Q: What does r²SCAN+rVV10 give for the etch step (*NH)2(*O)SiF + H2O(g) → (*NH)2SiF(OH) + *OH (H2O breaking the Si-O back bond) on amorphous Si₂N₂O surface with 1.7 NH₂/nm², 3.4 OH/nm² and 3.4 NH/nm² (Si site with initial bond lengths Si–F 1.59 Å, Si–O 1.64 Å, Si–N 1.69 and 1.71 Å, 1.64 Å bond cleaved, 1.18 nm² cell) (remark: its edge-sharing tetrahedra may be unusually reactive; one patch of a glass that a learned potential made; one site of one small amorphous model; the surface is metastable, as it has a lower form)?
A: The calculated thin-slab band gap including surface states with the products adsorbed is 4.46 eV.

Q: What does rev-vdW-DF2 give for Al-terminated Ni₂Al₃(10-11) with an adlayer of O atoms (surface cell area 1.21 nm²) (remark: not checked against measurements; the surface itself rearranges; may be far too high, as forms that rebuild the surface were set aside)?
A: The mean reaction energy per adsorbate for forming the adlayer from O₂(g), at 13.2 nm⁻² is -4.45 eV and the mean reaction energy per adsorbate for forming the adlayer from O₂(g), at 15.7 nm⁻² is -4.30 eV.